Calculated properties

Calculations on Mg₂SeS(202̄3) surface in P6̄m2 with r²SCAN+rVV10 yield a surface energy of 0.85 J/m². With r2SCAN, we obtain for Lu₂ZnSe₄(310) surface in Fd3̄m a surface energy of 0.67 J/m². With r²SCAN+rVV10, we obtain for Cs₃In₂AlTe₆(213) surface in I4/mcm a surface energy of 0.31 J/m². With r²SCAN+rVV10, we obtain for the (110) surface of Ag2HgGeTeS3 in Cm a surface energy of 0.42 J/m². With r2SCAN, we obtain for Pt₃InSn₅(310) surface in C2/c a surface energy of 0.62 J/m². Calculations on the (131) surface of CaSc2O3F in Cmcm with PBEsol yield a surface energy of 1.04 J/m². With r²SCAN+U+rVV10, we obtain for triclinic CuV₂O₆(101̄) surface a surface energy of 0.86 J/m². Calculations on Zr₃Ni₆Al₂(111) surface in Im3̄m (non-spin-polarized) with r2SCAN yield a surface energy of 2.27 J/m². Calculations on Li₁₁CuMo₆O₂₄(011̄) surface in P1 with r2SCAN yield a surface energy of 0.44 J/m². Calculations on the (110) surface of InAlSe2 in C2/c with r²SCAN+rVV10 yield a surface energy of 0.12 J/m². Calculations on NiAlBO₄(011) surface in Pnma with r²SCAN+U yield a surface energy of 1.58 J/m². With r²SCAN+rVV10, we obtain for the (01-15) surface of BiPt2P7F24 in R3m a surface energy of 0.14 J/m². Calculations on Ga₂TeSe(011̄5) surface in R3m with r²SCAN+rVV10 (remark: may be polar) yield a surface energy of 0.56 J/m². Calculations on Li₃IrPd₄Zn₄In₄(100) surface in Fm3̄m with r²SCAN+rVV10 yield a surface energy of 1.29 J/m². Calculations on HfTiPd₆(101̄1) surface in P6₃/mmc with r2SCAN yield a surface energy of 1.99 J/m². Calculations on LaVC₂(102) surface in Pnma with r2SCAN yield a surface energy of 1.38 J/m².